DFT results

With r²SCAN, we obtain for lanthanum ruthenium phosphide (LaRuP) (I4_1md) a formation energy from the elements of -1.1 eV atom⁻¹.
With r2SCAN+rVV10, we obtain for Ba2CuSbI2 (R3m) a formation energy from the elements of -1.4 eV atom⁻¹.
With r²SCAN, we obtain for intermetallic Lu4NiGa12 (Im-3m) a formation energy from the elements of -0.5 eV atom⁻¹.
Calculations on barium monoferrite (BaFe2S4) with r2SCAN+rVV10 yield a formation energy from the elements of -1.2 eV atom⁻¹.
Calculations on ClF6I2Ta (Cc) with rev-vdW-DF2 yield a formation energy from the elements of -2.2 eV atom⁻¹.
With r²SCAN, we obtain for Ac3AgGeO7 (P6_3) a formation energy from the elements of -2.8 eV atom⁻¹.
With r²SCAN, we obtain for intermetallic Pd4HgPb7 (P-43m) a formation energy from the elements of -0.2 eV atom⁻¹.
Calculations on Ba2Cl2Se (P-4m2) with r2SCAN+rVV10 yield a formation energy from the elements of -2.6 eV atom⁻¹.
With r²SCAN, we obtain for intermetallic Na2Mg4Hg4Cd (Ibam) a formation energy from the elements of -0.2 eV atom⁻¹.
Calculations on Ge2Sb2Se5 (P-3m1) with optB86b-vdW yield a formation energy from the elements of -0.2 eV atom⁻¹.
Calculations on AuBaFS (P4_2/ncm) with r2SCAN+rVV10 yield a formation energy from the elements of -2.3 eV atom⁻¹.
With r²SCAN, we obtain for copper beryllium hydride (Cu3Be2H) (I-4m2) a formation energy from the elements of 0.0 eV atom⁻¹.
With r2SCAN+rVV10, we obtain for Br2Na5PS4 (Amm2) a formation energy from the elements of -1.2 eV atom⁻¹.
Calculations on lanthanum silver tin sulfide (La3AgSnS7) (P6_3) with r²SCAN yield a formation energy from the elements of -1.8 eV atom⁻¹.
Calculations on As2Ca4Ga2S3 (P-3m1) with r²SCAN yield a formation energy from the elements of -1.7 eV atom⁻¹.
Calculations on lead magnesium tantalum oxide (PbMgTa2O6) (R3) with GGA-PBEsol yield a formation energy from the elements of -2.3 eV atom⁻¹.
With r2SCAN+rVV10, we obtain for NaPo (P6_3/mmc) a formation energy from the elements of -0.7 eV atom⁻¹.
With r2SCAN+rVV10, we obtain for NaMgBO3 (C2/c) a formation energy from the elements of -2.7 eV atom⁻¹.
With r²SCAN, we obtain for calcium mercury fluoride (CaHg2F4) (I4/mmm) a formation energy from the elements of -2.3 eV atom⁻¹.
With r²SCAN, we obtain for thallium niobium oxide (Tl3NbO4) (Ama2) a formation energy from the elements of -1.7 eV atom⁻¹.
Calculations on BrClZr (P-3m1) with vdW-DF-cx yield a formation energy from the elements of -1.6 eV atom⁻¹.
With GGA-PBEsol, we obtain for intermetallic Ra3SrBi2 (Immm) a formation energy from the elements of -0.7 eV atom⁻¹.
With GGA-PBE, we obtain for bismuth palladium telluride (BiPdTe3) (R3m) a formation energy from the elements of -0.2 eV atom⁻¹.
Calculations on La3S2Te2 (I2_13) with r2SCAN+rVV10 yield a formation energy from the elements of -2.1 eV atom⁻¹.